First-principles data

Within r2SCAN+U, tetragonal O24 Re3 Sr8 Ti5 (P4/m) is found to have a net moment of 0.00 μB/atom.
Within r²SCAN, monoclinic Ca3 O5 Ti1 (P21) (non-spin-polarized) is found to have an energy of formation of -3.25 eV/atom.
The (40-1) facet of monoclinic Nb5 O15 Sr4 (C2/m) was studied in r²SCAN, where its surface energy equals 1.19 J/m2.
Within derived from the RPA on the spins' coupling (on r2SCAN+U's orbitals), orthorhombic Br2 Co2 O5 Sr3 (Imm2) is found to have a lead of the best antiparallel order over parallel spins by the RPA of 330 meV per magnetic atom.
Within r²SCAN, the (116) surface of MgAu (I41/amd) is found to have a surface energy of 0.75 J/m2.
Sr12Co5FeGa6As6O18 (C222) (double counting: following, bands: r2scan, kelvin: 600) was studied in r2SCAN+DMFT at 600 K, where its magnetic ions' share of the states at the poorer edge of the gap by DMFT, taken as 0 if there is no gap or a wide band sets it equals 0.00 %.
BiTeS4 (P1) was studied in r2SCAN+rVV10, where its volume equals 27.1 Å³/atom.
Within r2SCAN+U+rVV10, hexagonal Cu1 Fe1 O5 Rh2 (P63/mmc) is found to have a bulk modulus of 207 GPa.